First-principles data

[SevenNet-l3i5 (machine-learned potential)] Al3Ga2Sc3P8 (Cmm2, #35), point defect V_Sc⁰ (site 2 of 2), 32-atom cell, chemical potentials of the pure elements (remark: doubtful: the cell, or its vacuum, may be too small for this result): energy of formation = 3.87 eV
[SevenNet-l3i5 (machine-learned potential)] Zn7Ta (Fm-3m, #225), point defect Ta_Zn⁰ (next to 12 Zn), 32-atom supercell, Ta-rich conditions: energy of formation = -0.14 eV
[optPBE-vdW] Sn2Ge3 (C2/c, #15), point defect In_Sn (next to 4 Ge), 1 out of 12: mean density of states in a window of roughly ±0.4 eV centred on EF = 0.173 states/eV per atom
[r²SCAN] SnGe2SiSe7S (P1, #1): elastic-constant Debye temperature TD = 186.0 K
[HSE] ScZr2Au6 (C2/m), (010) surface, 15.3 Å film (remark: doubtful: it includes the strain energy of another functional's geometry): surface energy σ = 1.03 J/m2
[GGA-PBEsol] ScLi2KSb2 (C2/m, #12) (remark: doubtful: the gap is so narrow that the bands may be inverted): reciprocal of the direction-averaged inverse hole effective mass = 0.310 m₀
[PET-OMAD-S (machine-learned potential)] NaICl2 (P63/mmc), (10-10) surface, 7.6 Å film: surface energy σ = 0.06 J/m2
[vdW-DF2] Ga4Ni3Sr3 (R3m, #160), (11-20) face, 20.5 Å thin film: mean density of states in a window of roughly ±0.2 eV centred on EF = 0.561 states/eV per atom